Simulation summary

Cu(111): cyclo[C(O)CHCHCHCHCHCHCH]* → cyclo[C(O)CCHCHCHCHCHCH]* + H* / rev-vdW-DF2 (remark: not checked against measurements) / ΔE of reaction with adsorbates at infinite separation: 0.81 eV
bare a-HfO2, reaction aniline → NHPh* + H* (by N-H scission), 1.19 nm² cell / optB88-vdW//r2SCAN+rVV10 (remark: not checked against measurements; one patch of a glass that a learned potential made) / reaction energy from the separated reactants to the adsorbed products, with the surface annealed: -1.86 eV
CH3CH(C)CH3(ads) → CH3C(C)CH3(ads) + H(ads) on Al-terminated γ-TiAl(110) / r2SCAN+rVV10//rev-vdW-DF2 (remark: not checked against measurements; the slab's lower magnetic state isn't used) / ΔE of reaction with adsorbates at infinite separation: 0.02 eV
SiH(a) → H(a) + Si(a) dissociation step on the Si-terminated (112) facet of tetragonal MoSi2 / rev-vdW-DF2 (remark: not checked against measurements; the surface itself rearranges) / ΔE of reaction with adsorbates at infinite separation: -0.40 eV
the reaction SiBr2I2* → SiBrI2* + Br* on Si-terminated NbSi2(10-12) / optB88-vdW//rev-vdW-DF2 (remark: not checked against measurements) / ΔE of reaction with adsorbates at infinite separation: -1.48 eV
dissociation of adsorbed CHCHCHCHCHO into adsorbed CHCHCCHCHO and H on Ru(0001) / rev-vdW-DF2 (remark: not checked against measurements) / ΔE of reaction with adsorbates at infinite separation: -0.32 eV
clean Mo(110), reaction Ru(tmm)(CO)3 → Ru(tmm)(CO)2* + CO* (Ru(tmm)(CO)3 = tricarbonyl(trimethylenemethane)ruthenium) at a full inhibitor layer of aniline (bound by aniline → C6H6N* + ½ H2; 2.6 per nm²), less one molecule per cell,, 1.54 nm² cell / r2SCAN+rVV10 (remark: not checked against measurements) / final-state energy with products adsorbed, relative to reactants at infinite separation: -4.20 eV
hydroxylated anatase TiO2(001) surface with a terminal OH density of 4.7 nm⁻², reaction O-Ti(OiPr)3* + H2O → O-Ti(OH)(OiPr)2* + iPrOH (co-reactant's ligand exchange; following O-H* + Ti(OiPr)4 → O-Ti(OiPr)3* + iPrOH; the grafted Ti is bonded to one O and one OH of the surface), 1.28 nm² cell / ωB97M-V//r2SCAN+rVV10 (remark: not checked against measurements; other bonds change too) / reaction energy ΔE, separated reactants → separated products: 0.38 eV / pre-desorption reaction energy, from separated reactants to adsorbed products: -0.11 eV / ΔE_des of the gaseous product: 0.49 eV
elementary step cyclo[CCH2CHCHCHCHCHCH]* ⟶ cyclo[CCHCHCHCHCHCHCH]* + H* on the Al-terminated (001) facet of θ-phase CuAl2 / r2SCAN+rVV10//rev-vdW-DF2 (remark: not checked against measurements) / ΔE of reaction with adsorbates at infinite separation: 0.35 eV
HCN(a) → CN(a) + H(a) on TiN(100)-N/Ti / rev-vdW-DF2 (remark: not checked against measurements) / ΔE of reaction with adsorbates at infinite separation: 0.01 eV
clean W(110), reaction CF3COOH → C2OF3* + O* + H* (in which further bonds part too), 1.13 nm² cell / rev-vdW-DF2//r2SCAN+rVV10 (remark: not checked against measurements; other bonds change too) / reaction energy from the separated reactants to the adsorbed products, with the surface annealed: -4.83 eV
the reaction SiFN(CH3)2* → SiN(CH3)2* + F* on Si-terminated C49-TiSi2(021) (axes a < c < b) / r2SCAN+rVV10//rev-vdW-DF2 (remark: not checked against measurements) / ΔE of reaction with adsorbates at infinite separation: -0.10 eV
OH-terminated a-WO3 (4.1 OH/nm²) as a model for tungsten native oxide, reaction O-[C3H9Si]* + MoCl5 → O-MoCl4* + [C3H9Si]Cl at a full inhibitor layer of (dimethylamino)trimethylsilane (bound by SiMe3(NMe2) + H* → SiC3H9* + C2H7N; 2.7 per nm²), 1.46 nm² cell / rev-vdW-DF2//r2SCAN+rVV10 (remark: not checked against measurements; a surface atom is drawn up, over an unknown barrier; one patch of a glass that a learned potential made) / final-state energy with products adsorbed, relative to reactants at infinite separation: 0.92 eV / overall reaction energy, separated reactants to separated products: 0.97 eV
clean Co(0001), reaction MoCl5 → MoCl5* (between the inhibitors) at a full inhibitor layer of acetylacetone (enol) (bound by Hacac → C5H7O2* + ½ H2; 2.7 per nm²), 1.47 nm² cell / optB88-vdW//r2SCAN+rVV10 (remark: not checked against measurements; other bonds change too; the inhibitors move aside, over an unknown barrier) / final-state energy with products adsorbed, relative to reactants at infinite separation: -1.48 eV
amorphous MoO3 surface bearing 4.1 OH groups per square nanometer, a model of the native oxide on Mo metal, reaction O-[C3H9Si]* + MoO2Cl2 → O-MoOCl2(O[C3H9Si])* at a full inhibitor layer of (dimethylamino)trimethylsilane (bound by SiMe3(NMe2) + H* → SiC3H9* + C2H7N; 2.7 per nm²), 1.46 nm² cell / rev-vdW-DF2//r2SCAN+rVV10 (remark: not checked against measurements; one patch of a glass that a learned potential made) / final-state energy with products adsorbed, relative to reactants at infinite separation: -0.10 eV
a-Si3N4 with 4.3 NH2/nm² and 4.3 NH/nm², reaction N-H* + Si2H6 → N-SiH3* + SiH4, 1.16 nm² cell / r2SCAN+rVV10 (remark: not checked against measurements; its edge-sharing tetrahedra may be unusually reactive; one patch of a glass that a learned potential made; the slab has a lower form) / final-state energy with products adsorbed, relative to reactants at infinite separation: -0.95 eV / overall reaction energy, separated reactants to separated products: -0.71 eV / gaseous product desorption energy: 0.24 eV
otherwise hydrogen-covered 4H-SiC(0001), reaction PH2* → PH* + H* (decomposition of an adsorbed fragment; the group's H moves to a surface Si atom that is two bonds from its site) at two neighbouring top atoms (Si-PH2 and bare Si), 0.98 nm² cell / ωB97M-V//r2SCAN+rVV10 (remark: not checked against measurements) / energy of the products relative to the reactants: -0.43 eV
the reaction CH3CH2CH2CH* → CH3CH2CH2C* + H* on Al/Ir-terminated IrAl(110) / rev-vdW-DF2 (remark: not checked against measurements) / ΔE of reaction with adsorbates at infinite separation: -0.48 eV
the reaction CH3N(C)CH2CN(CH2)CH3* → CH3N(C)CH2CN(CH)CH3* + H* on Ni(111) / RPBE//rev-vdW-DF2 (remark: not checked against measurements) / ΔE of reaction with adsorbates at infinite separation: 0.03 eV
reaction Al(EtCp)Cl2* → Al(EtCp)Cl* + Cl* on Al/Co-terminated CoAl(110) / optB88-vdW//rev-vdW-DF2 (remark: this method puts whole depositions too far uphill) / ΔE of reaction with adsorbates at infinite separation: -0.08 eV
NiAl(110) at a terrace F density of 1.1 per nm², etch step *Al + *F → AlF(g) (the Al is an adatom, and takes F from the terrace), 0.92 nm² cell / RPBE//r2SCAN+rVV10 (remark: not checked against measurements; another form of the site takes a further ligand with no barrier) / ΔEr for forming the separated products: 0.43 eV / reaction energy to the adsorbed products, before desorption: -1.45 eV
reaction Mo((CH3)3CN)2(N(CH3)2)(NH2)* → Mo((CH3)3CN)2(N(CH3)2)* + NH2* on Mo/N-terminated β-Mo2N(001) / rev-vdW-DF2 (remark: this method puts whole depositions too far uphill; the program warned about an electronic state) / ΔE of reaction with adsorbates at infinite separation: 0.57 eV
reaction Rh(CH2CHCCH2)(Cp)* → Rh(Cp)* + CH2CHCCH2* on Rh(111) / rev-vdW-DF2 (remark: this method puts whole depositions too far uphill) / ΔE of reaction with adsorbates at infinite separation: 0.05 eV
reaction SiCl* → Cl* + Si* on Ni/Si-terminated NiSi(010) (axes b < a < c) / optB88-vdW//rev-vdW-DF2 (remark: not checked against measurements) / ΔE of reaction with adsorbates at infinite separation: 0.05 eV
methylated amorphous SiO2 (a model of SiOCH), with 2.8 Si-CH3 and 1.4 OH per nm², reaction Ru(chd)(CO)3 → Ru(chd)(CO)2* + CO (Ru(chd)(CO)3 = tricarbonyl(1,3-cyclohexadiene)ruthenium) at a full inhibitor layer of (dimethylamino)trimethylsilane (bound by SiMe3(NMe2) + H* → SiC3H9* + C2H7N; 0.7 per nm²), 1.45 nm² cell / r2SCAN+rVV10 (remark: not checked against measurements; a product has no bond to the surface, and might desorb; one patch of a glass that a learned potential made; the slab may have a lower form) / final-state energy with products adsorbed, relative to reactants at infinite separation: 1.05 eV / overall reaction energy, separated reactants to separated products: 1.29 eV
the reaction SiHCH3* → SiCH3* + H* on Si-terminated CoSi2(111) / r2SCAN+rVV10//rev-vdW-DF2 (remark: not checked against measurements) / ΔE of reaction with adsorbates at infinite separation: -0.48 eV
splitting of Al(CH3)2ClI* into Al(CH3)ClI* and CH3* on the Al3Ti(110) surface with aluminum as the outermost layer / RPBE//rev-vdW-DF2 (remark: this method puts whole depositions too far uphill) / ΔE of reaction with adsorbates at infinite separation: -0.18 eV
amorphous Al2O3 with 7.2 OH per nm², reaction O-H* + MoO2Br2 → O-MoOBr2(OH)*, 1.11 nm² cell / r2SCAN+rVV10 (remark: not checked against measurements; one patch of a glass that a learned potential made; the slab has a lower form) / final-state energy with products adsorbed, relative to reactants at infinite separation: -1.03 eV
the reaction CH3C(C)CH* → CH3CC* + CH* on Si-terminated Mo5Si3(110) / rev-vdW-DF2 (remark: not checked against measurements) / ΔE of reaction with adsorbates at infinite separation: -0.03 eV
the reaction CH3C(CH2)NCHC* → CH2C(CH2)NCHC* + H* on Si-terminated NiSi2(111) / rev-vdW-DF2 (remark: not checked against measurements) / ΔE of reaction with adsorbates at infinite separation: -0.27 eV
loss of CH3O from Al(CH3CH(CH2)CH3)(CH3O)* to give Al(CH3CH(CH2)CH3)* and CH3O* on the Al-terminated (110) surface of Al3Ta / r2SCAN+rVV10//rev-vdW-DF2 (remark: this method puts whole depositions too far uphill) / ΔE of reaction with adsorbates at infinite separation: 0.69 eV
Si(110) surface with its remaining dangling bonds terminated by H, reaction Ge2H6(g) → GeH3* + GeH3* (dissociative adsorption; GeH3 goes to the Si atom and GeH3 to the Ge atom) at two bonded surface atoms (bare Si and bare Ge), 1.25 nm² cell / r2SCAN+rVV10 (remark: not checked against measurements; other bonds change too; the product isn't quite the equation's) / reaction energy relative to the separated reactants: -0.88 eV